## Ho2Al2Ge3 (C2/m)
r2SCAN, with independent particles results
film's extinction coefficient k at 193 nm: 2.49
film's refractive index n at 193 nm: 1.05
thickness for an optical density of 3 at 193 nm: 45 nm

## α-SnSe
r2SCAN+rVV10 with the gap of HSE06, with independent particles results
film's extinction coefficient k at 193 nm: 2.35
film's refractive index n at 193 nm: 1.10

## YCu2O4 (C2/c)
r2SCAN+U with the gap of HSE06, with independent particles results
film's extinction coefficient k at 193 nm: 0.55
film's refractive index n at 193 nm: 1.52

## La10Sn4O3 (I4/mmm)
r2SCAN+rVV10, with independent particles results
film's extinction coefficient k at 193 nm: 1.87
film's refractive index n at 193 nm: 1.00

## Ba2HfTiO6 (Fm-3m)
r2SCAN with the gap of HSE06, with independent particles results
film's extinction coefficient k at 193 nm: 0.39
film's refractive index n at 193 nm: 1.98

## Sc2SiTe (Cmcm)
r2SCAN, with independent particles results
film's extinction coefficient k at 193 nm: 2.08
film's refractive index n at 193 nm: 1.80

## LaAgIn5 (P4/mmm)
r2SCAN+rVV10, with independent particles results
film's extinction coefficient k at 193 nm: 1.90
film's refractive index n at 193 nm: 0.64
thickness for an optical density of 3 at 193 nm: 61 nm

## Zr3Ni3Sb4 (I-43d)
r2SCAN+rVV10 with the gap of HSE06, with independent particles results
film's extinction coefficient k at 193 nm: 2.42
film's refractive index n at 193 nm: 1.81

## Mg2V4O9 (P-1)
r2SCAN+U with the gap of HSE06, with independent particles results
film's extinction coefficient k at 193 nm: 0.99
film's refractive index n at 193 nm: 2.47

## L21 Ir2MnGa
r2SCAN, with independent particles results
film's extinction coefficient k at 193 nm: 2.13
film's refractive index n at 193 nm: 1.65
thickness for an optical density of 3 at 193 nm: 51 nm

## Sc3Mg2Zr (P4/mmm)
r2SCAN, with independent particles results
film's extinction coefficient k at 193 nm: 2.12
film's refractive index n at 193 nm: 0.91
thickness for an optical density of 3 at 193 nm: 54 nm

## Tb2Rh3Sn5 (Cmc21)
r2SCAN, with independent particles results
film's extinction coefficient k at 193 nm: 2.33
film's refractive index n at 193 nm: 1.51